First-principles data

With DFT-r2SCAN, we obtain for BiAu2As in R-3m an Au 5d partial density of states at the Fermi level per eV per Au atom of 0.12, a Bi 6s partial density of states at the Fermi level per eV per Bi atom of 0.016, a Bi 6p partial density of states at the Fermi level per eV per Bi atom of 0.52, an As 4s partial density of states at the Fermi level per eV per As atom of 0.025 and an As 4p partial density of states at the Fermi level per eV per As atom of 0.65.

With DFT-r2SCAN, we obtain for NbTiP in Pnma an unscreened plasma frequency of 2.77 eV, a Fermi velocity v_F (rms) of 3.66 ×10⁵ m/s, a figure of merit ρ_0λ of 24.9 ×10⁻¹⁶ Ω m², a lowest plasma frequency ω_p of 2.61 eV, a maximum plasma frequency of 2.93 eV and a resistivity–mean free path product along the best axis of 24.0 ×10⁻¹⁶ Ω m².

With DFT-r2SCAN, we obtain for Rh9VTa2 in P4/mmm a CIELAB lightness of 85, an a* of 0.00, a CIELAB b* of 1 and a CIE 1976 a,b chroma of 1.

Calculations on Ga2MgS4 in C2/c with DFT-r2SCAN yield an effective mass of electrons at an angle of 6° to the normal of the ab plane of 0.24 m_0, an effective mass of electrons at an angle of 6° to the crystallographic a axis of 0.33 m_0 and a b-axis electron effective mass of 0.37 m_0.